Calculations on the reaction N-H* + HfCp(NMe2)3 → N-Hf(C5H5)(NMe2)2* + HNMe2 (HfCp(NMe2)3 = (cyclopentadienyl)tris(dimethylamido)hafnium) at a full inhibitor layer of hexafluoroacetylacetone (enol) (bound by Hhfac + NH2* → C5HO2F6* + NH3; 1.7 per nm²) on amorphous Si3N4 surface with 4.3 NH2 nm⁻² and 4.3 NH nm⁻² (1.16 nm² of surface per supercell) with HSE06-D3(BJ)//r²SCAN+rVV10 (remark: not checked against measurements; its edge-sharing tetrahedra may be unusually reactive; one patch of a glass that a learned potential made; the separated products may be too high; the slab has a lower form) yield an overall energy change of reaction from isolated reactants to isolated products of 0.94 eV.